DFT results

r2SCAN predicts that ordered ZnZr₀.₅Ti₁.₅O₅ (Pbcm) has a density of 4.56 g/cm³ and a cohesive energy of 6.14 eV/atom.
r2SCAN gives Al₄Fe₅ (I4/mmm) a density of 5.53 g/cm³, an energy above competing phases of 71 meV/atom, a cohesive energy of 4.36 eV/atom and a states at Fermi level of 0.49 per eV per atom.
r2SCAN predicts that ordered Sr₀.₂Ca₀.₈O (C2/m) has a density of 3.77 g/cm³, an energy above competing phases of 20 meV/atom and a cohesive energy of 5.58 eV/atom.
r2SCAN gives TaCu₂AgTe₂S₂ (P222) a density of 5.95 g/cm³, an energy above competing phases of 30 meV/atom and a cohesive energy of 4.13 eV/atom.
r²SCAN+rVV10 gives VTi₃NaO₃ (R3m) a density of 4.74 g/cm³, an energy above competing phases of 84 meV/atom, a cohesive energy of 5.74 eV/atom and a states at Fermi level of 0.17 per eV per atom.
r²SCAN+rVV10 gives Li3MgBeAl7Sb4Te8 (P1) a density of 4.17 g/cm³ and an energy above competing phases of 27 meV/atom.
r2SCAN predicts that alpha-TiY₂O₅ has a density of 4.74 g/cm³, an energy above competing phases of -20 meV/atom and a cohesive energy of 7.13 eV/atom.
In the lab, Ag2SiS3 (monoclinic, P21/c) shows a density of 4.3988 g/cm³ (calculated from X-ray cell). r²SCAN+rVV10 predicts that Ag₂SiS₃ (Cc) has a density of 4.66 g/cm³, an energy above competing phases of 1 meV/atom and a cohesive energy of 3.86 eV/atom.
r²SCAN+rVV10 gives Ru₄ScBa₆CsO₁₈ (P3̄m1) a density of 5.91 g/cm³ and a cohesive energy of 5.57 eV/atom.
r²SCAN+rVV10 predicts that ordered Mg₀.₂₅Zn₀.₇₅O (R3m) has a density of 5.03 g/cm³ and a cohesive energy of 4.23 eV/atom.
r²SCAN+rVV10 gives ordered MgGe₀.₅Si₀.₅N₂ (Pc) a density of 3.84 g/cm³, an energy above competing phases of 3 meV/atom and a cohesive energy of 5.07 eV/atom.
r2SCAN predicts that CoMoTiSi₂ (Imm2) has a density of 6.50 g/cm³, an energy above competing phases of 49 meV/atom, a cohesive energy of 5.46 eV/atom and a states at Fermi level of 0.57 per eV per atom.
r2SCAN predicts that potassium ditungstate (Cmc2₁) has a density of 5.65 g/cm³, an energy above competing phases of 6 meV/atom and a cohesive energy of 5.80 eV/atom.
r2SCAN gives TiMnSi2 (Pbam) a density of 5.01 g/cm³, an energy above competing phases of -16 meV/atom, a cohesive energy of 4.89 eV/atom and a states at Fermi level of 0.31 per eV per atom.
r²SCAN+rVV10 gives ZrSi₃S₈ (P2₁/c) a density of 2.60 g/cm³, an energy above competing phases of 11 meV/atom and a cohesive energy of 4.76 eV/atom.
Measurements on LaScO3 (Pnma) find a density of 5.786 g/cm³ (perovskite, from unit-cell volume). r²SCAN+rVV10 gives orthorhombic lanthanum scandate (Pnma) a density of 5.83 g/cm³, an energy above competing phases of -72 meV/atom and a cohesive energy of 7.28 eV/atom.
r2SCAN gives Zr₆CrBr₁₂ (R3̄) a density of 4.67 g/cm³, an energy above competing phases of 0 meV/atom and a cohesive energy of 4.24 eV/atom.
r2SCAN gives Li₃Cu(SO₄)₂·2H₂O (P1) a density of 2.48 g/cm³, an energy above competing phases of 31 meV/atom and a cohesive energy of 4.16 eV/atom.
revTPSS predicts that ZnCu₁₇P₉ (I4̄m2) has a density of 6.58 g/cm³ and a states at Fermi level of 0.38 per eV per atom.
r2SCAN predicts that PbHf₃B₅ (R3̄m) has a density of 11.51 g/cm³, an energy above competing phases of 45 meV/atom, a cohesive energy of 6.76 eV/atom and a states at Fermi level of 0.21 per eV per atom.
r²SCAN+rVV10 gives TiCu₂Cs₂GeO₆ (Cm) a density of 4.30 g/cm³, an energy above competing phases of 56 meV/atom and a cohesive energy of 4.92 eV/atom.
r²SCAN+rVV10 gives La₄PoTe₅ (Pmc2₁) a density of 6.73 g/cm³, an energy above competing phases of 3 meV/atom and a cohesive energy of 5.02 eV/atom.
r2SCAN predicts that Li2ThTe3 (Fddd) has a density of 5.80 g/cm³, an energy above competing phases of -5 meV/atom and a cohesive energy of 3.96 eV/atom.
r2SCAN predicts that Mo₂HoSbO₉ (C2/c) has a density of 5.16 g/cm³ and an energy above competing phases of -10 meV/atom.